r2SCAN-L run on ScNi2 (Fd-3m) finished: density of states within about 0.2 eV of the Fermi energy = 0.726 states/eV per atom
HSE06 run on TiNi2Pt (P4/mmm, No. 123), +3% biaxial strain in the (001) plane (remark: doubtful: the average over energy may be far from the value at the Fermi level itself, and can even change the other way) finished: density of states within about 0.2 eV of the Fermi energy = 0.259 states/eV per atom
r²SCAN run on MoZn (I4/mmm, No. 139), +1% biaxial strain in the (100) plane finished: density of states within about 0.2 eV of the Fermi energy = 0.340 states/eV per atom, strain-induced change in total energy = 2.882 meV/atom, mean in-plane stress (negative in compression) = 3.071 GPa
r2SCAN+rVV10 run on V5Cu (P4/mmm) finished: density of states within about 0.2 eV of the Fermi energy = 1.242 states/eV per atom
SCAN run on WPtS4 (P-3m1, No. 164) finished: density of states within about 0.2 eV of the Fermi energy = 0.183 states/eV per atom
r2SCAN+rVV10 run on TaW6Ru (P4/mmm, No. 123) finished: density of states within about 0.2 eV of the Fermi energy = 0.654 states/eV per atom
HSE06 run on ZrTi2Ta6 (C2/m, No. 12) finished: density of states within about 0.2 eV of the Fermi energy = 1.133 states/eV per atom
GGA-PBEsol run on VMoO2 (R-3m, No. 166) finished: density of states within about 0.2 eV of the Fermi energy = 0.596 states/eV per atom, mean Fermi speed = 3.735 10⁵ m/s
optB88-vdW run on CrNb2CN2 (I4/mmm, No. 139) finished: density of states within about 0.2 eV of the Fermi energy = 0.415 states/eV per atom, DOS spin polarization near EF = 2.93 %, largest on-site spin moment = 1.757 Bohr magnetons
GGA-PBEsol run on BaPtSi3 (I4mm, No. 107), -4.5% biaxial strain in the (001) plane finished: density of states within about 0.2 eV of the Fermi energy = 0.272 states/eV per atom, strain-induced change in total energy = 50.72 meV/atom, mean in-plane stress (negative in compression) = -9.818 GPa
PBEsol+SOC run on EuCu (P6_3/mmc, No. 194) finished: density of states within about 0.2 eV of the Fermi energy = 2.221 states/eV per atom, largest on-site spin moment = 6.579 Bohr magnetons, maximum absolute site-resolved orbital moment m_orb = 0.325 Bohr magnetons
GGA-PBEsol run on fcc tantalum metal finished: density of states within about 0.2 eV of the Fermi energy = 1.208 states/eV per atom, mean Fermi speed = 5.731 10⁵ m/s
r²SCAN run on Y4Hf3 (I4/mmm) (remark: doubtful: the average over energy may be far from the value at the Fermi level itself, and can even change the other way) finished: density of states within about 0.2 eV of the Fermi energy = 1.463 states/eV per atom
AM05 run on Cr8Ir (I4/mmm) finished: density of states within about 0.2 eV of the Fermi energy = 1.056 states/eV per atom
AM05 run on MnSn (C2/m) finished: density of states within about 0.2 eV of the Fermi energy = 0.869 states/eV per atom, DOS spin polarization near EF = -42.01 %, largest on-site spin moment = 3.101 Bohr magnetons
GGA-PBEsol run on FeCoPt4Ni4 (P4mm) finished: density of states within about 0.2 eV of the Fermi energy = 1.206 states/eV per atom, DOS spin polarization near EF = -51.09 %, largest on-site spin moment = 2.793 Bohr magnetons